Calculated properties

With LDA, we obtain for MgZnO2 in P-4m2 (remark: doubtful: it includes the strain energy of another functional's geometry) an energy of mixing from ZnO and MgO in the F-43m structure of -13.60 meV/atom.